Formula	Space group	Theory	Remark	ΔE_mix vs. Pmn21 BiTaO4 and Pmn21 BiNbO4 [meV/atom]
Bi2TaNbO8	No. 6	PBE	doubtful: it includes the strain energy of another functional's geometry	-0.729